Calculated properties

Calculations on a Ru atom (in HORu; bonded to O, and to O of the surface) of the adsorbed product of the step O-Ru(C5H5)* + H2O + H2O → O-Ru(OH)* + CpH + H2O (earlier: RuCp2 binds at O-H and loses Cp as CpH) on α-cristobalite SiO$_{2}$(101) slab with single (Q3) silanols at a coverage of 4.9 nm⁻² (adsorbed at an areal density of 0.61/nm²) with r2SCAN ΔSCF on r2SCAN+rVV10 geometries (remark: its lab check passed, but had no case like this; its calibration, in a metal, may not carry over; the product may have lower forms; less sure, as electrons probably drifted into a level that the hole pulls down; about the mean of a spin-split line; functionals disagree widely; less sure for a transition metal in a compound) yield a Ru 3d5/2 binding energy (referenced to the vacuum level of the adsorbate-free surface, calibrated to one measured line) of 288.35 eV. Calculations on a surface Ru atom (bonded to 9 Ru, and to 2 C and Mo of the adsorbate; 0.1 Å above the adsorbate-free surface's top heavy atom) beside intact adsorbed Mo(C6H6)2 on bare Ru(0001) surface (adsorbed at an areal density of 0.99/nm²) with RPBE ΔSCF on r2SCAN+rVV10 geometries (remark: its lab check passed, but had no case like this; partly dissociated, with a bond stretched by over 18%; at best metastable, as a reacted form is lower) yield a Ru 3d5/2 core-level binding energy relative to E$_{F}$ (calibrated against one experimental peak) of 279.79 eV and a ruthenium 3d5/2 core-electron binding energy shift (ΔCEBE) from the same level in the substrate of -0.21 eV. With r2SCAN ΔSCF on r2SCAN+rVV10 geometries, we obtain for a Ru atom (bonded to 8 C, and to Cu of the surface) of intact adsorbed RuCpEt(CO)2 on bare Cu(111) surface (adsorbed at an areal density of 1.14/nm²) (remark: its lab check passed, but had no case like this; its calibration, in a metal, may not carry over; less sure for a transition metal in a compound) a Ru 3d5/2 core-level binding energy relative to E$_{F}$ (calibrated against one experimental peak) of 280.74 eV.